| formula | case | method | remark | binding energy (positive if bound) relative to 2 separate atoms of interstitial H 4.3 Å into the β-Ga2O3 (Fermi level at mid-gap of β-Ga2O3) [eV] | binding energy (positive if bound) relative to 2 separate atoms of interstitial H 4.3 Å into the β-Ga2O3 (Fermi level at the CBM of β-Ga2O3) [eV] |
|---|---|---|---|---|---|
| V_O + 2H defect close to the β-Ga2O3(-201)/amorphous Al2O3 interface | 3.3 Å into β-Ga2O3 from interface 1 | r2SCAN meta-GGA | one site in one model; includes a wider rearrangement of the stack; its depth differs with its charge; not checked against measurements | 0.01 | 1.25 |